First-principles data

## Y3MgIn2 [P4/mmm]
r2SCAN meta-GGA results
shear modulus: 30.1 GPa
Young's modulus of elasticity: 76.8 GPa
Poisson's coefficient ν: 0.27
crystal density: 5.40 g/cm³
hydrostatic bulk modulus: 56.6 GPa
A^U: 3.0

## NiRuS4 [P2_1/c, monoclinic]
r2SCAN meta-GGA results
shear modulus: 96.0 GPa
Young's modulus of elasticity: 231 GPa
Poisson's coefficient ν: 0.20
crystal density: 5.27 g/cm³
hydrostatic bulk modulus: 130 GPa
A^U: 0.31

## Al8SiO14 [Pmc2_1, orthorhombic]
r2SCAN meta-GGA results
shear modulus: 73.6 GPa
Young's modulus of elasticity: 184 GPa
Poisson's coefficient ν: 0.25
crystal density: 2.99 g/cm³
hydrostatic bulk modulus: 116 GPa
A^U: 0.66

## Sr2MnPd3Ge4 [P-4m2, tetragonal]
r2SCAN meta-GGA results
shear modulus: 32.9 GPa
Young's modulus of elasticity: 87.5 GPa
Poisson's coefficient ν: 0.33
crystal density: 6.99 g/cm³
hydrostatic bulk modulus: 84.8 GPa
A^U: 0.68